Calculated properties

1. CoPtSi$_4$ (No. 123): WC calculated E$_g$ 0.0 eV
2. rhombohedral Al4C3 (R-3m), +2.4% uniaxial strain along [11-20]: r²SCAN calculated E$_g$ 1.3 eV; vs lab value: unstrained Al4C3 (R-3m): band gap 3.0 eV (approximate value)
3. ordered Ga$_{0.4}$Al$_{0.6}$As (No. 8): HISS+SOC calculated E$_g$ 2.2 eV
4. strontium orthogermanate (No. 11), P = 4 GPa: rev-vdW-DF2 calculated E$_g$ 3.9 eV
5. cubic antiperovskite BiCa$_3$N, P = 2 GPa: AM05 calculated E$_g$ 0.3 eV
6. calcium hexafluorotitanate (No. 225), uniaxial strain ε = -1% along [110]: HSE calculated E$_g$ 7.1 eV
7. Ca2PF (Pmmn): DFT-LDA calculated E$_g$ 1.0 eV
8. SrZrN2 (R-3m): DFT-LDA calculated E$_g$ 0.2 eV
9. AgAl$_2$NaS$_4$ (No. 82): PBEsol+D3(BJ) calculated E$_g$ 2.3 eV
10. IPTl$_4$ (No. 166), constrained to the Cs$_4$PI lattice: r²SCAN calculated E$_g$ 0.2 eV
11. Sc6SiGe2Se3 (C2/m): HSEsol calculated E$_g$ 0.0 eV
12. AuC$_4$CuRb$_2$ (No. 47), P = 1.5 GPa: GW (G₀W₀@HSE06) calculated E$_g$ 3.5 eV